Ga3NiSi2Y3(10-10) surface (space group P-62m), thickness t = 17.6 Å by HSE06 hybrid DFT → density of states within about 0.2 eV of the Fermi level 0.345 states/eV per atom